Calculated properties

| Compound | System | Functional | Remark | Result |
|---|---|---|---|---|
| vacant Si site holding 3 added H near the interface between amorphous SiO₂ and the amorphous InGaZnO₄ beneath it | at a depth of 1.8 Å in amorphous SiO₂ from interface 1 | HISS | one site in one model; includes a wider rearrangement of the stack; the same calculation in HSE06 missed its lab check | defect level (+3/+1) above EV of a-InGaZnO₄ 1.29 eV |
| nitrogen on the oxygen site with added hydrogen near the interface of a-Al₂O₃ on a-InGaZnO₄ | at a depth of 2.5 Å in amorphous InGaZnO₄ from interface 1 | DFT-HSE06 | one site in one model; one charge is only metastable; the glass itself may hold the carrier; the passivant doesn't stay bonded at the defect; includes a wider rearrangement of the stack; an unsure charge correction; its depth differs with its charge; this method missed its lab check | defect level (+4/+3) above EV of a-InGaZnO₄ 2.78 eV |
| carbon on the oxygen site with added fluorine near the interface of a-HfO₂ on a-InGaZnO₄ | at a depth of 0.9 Å in amorphous InGaZnO₄ from interface 1 | HISS | one site in one model; one charge is only metastable; includes a wider rearrangement of the stack; an unsure charge correction; the same calculation in HSE06 missed its lab check | defect level (+3/+2) above EV of a-InGaZnO₄ 5.28 eV |